CsK2P (Fm-3m) | DFT-PBEsol (remark: doubtful) | mean electronic relative permittivity 7.071 | long-wavelength refractive index (mean over directions) 2.659
tetragonal K2HBr (No. 123) | DFT-PBEsol | mean electronic relative permittivity 2.703 | long-wavelength refractive index (mean over directions) 1.644 | birefringence (extraordinary less ordinary index) -0.004